formula & space group & method & remark & E_f [eV atom⁻¹] & experiment \\
\hline
MgGeO₃ & P4mm & DFT-PBEsol & doubtful: it includes the strain energy of another functional's geometry & -1.85 & MgGeO3 (phase not stated): formation enthalpy = -1208.3 kJ/mol (298 K) \\